r2SCAN+rVV10 run on orthorhombic chromium trioxide (CrO3) [No. 40], biaxially strained by -2.4% in the (001) plane finished: energy relative to the unstrained structure = 3.595 meV atom⁻¹, mean in-plane stress σ_∥ (positive = tensile) = -1.837 GPa